| compound | symmetry | case | method | remark | result |
|---|---|---|---|---|---|
| diamond cubic Si | - | Au_Si-C_Si associate, N↑ − N↓ equivalent to 0 μB at q = +1 and 1 μB at q = 0 | HISS | such barriers missed their lab check, and real ones can be far lower | Marcus capture barrier (electron capture at charge +1) 1.82 eV; classical capture barrier from the configuration-coordinate curves (hole capture at charge 0) 0.15 eV; Marcus capture barrier (hole capture at charge 0) 0.10 eV |
| wurtzite GaN | P63mc | vacancy of Ga, net spin 0 μB at charge +1 and 1 μB at charge 0, in a metastable form at charge 0 | HSE06 | the spin is unsure; may be a broken-symmetry spin state; other motions may carry the capture; such barriers missed their lab check, and real ones can be far lower | Marcus capture barrier (electron capture at charge +1) 1.63 eV |
| monoclinic HfO2 | P21/c, no. 14 | V_Hf, N↑ − N↓ equivalent to 1 μB at q = -3 and 0 μB at q = -4 | DD-r2SCAN | one charge is never the lowest (negative U); the carrier changes its orbital on the way; the host also self-traps holes; such barriers missed their lab check, and real ones can be far lower | Marcus capture barrier (hole capture at charge -4) 0.12 eV |
| β-Ga2O3 | C2/m, no. 12 | N_O, O site with Ga coordination number 3 and average bond distance 1.87 Å, supercell moment 0 μB for charge +1, 1 μB for charge 0 | HSE06 | a lower electronic state was found; the host also self-traps holes; from an extrapolated curve; such barriers missed their lab check, and real ones can be far lower | Marcus capture barrier (hole capture at charge 0) 0.19 eV |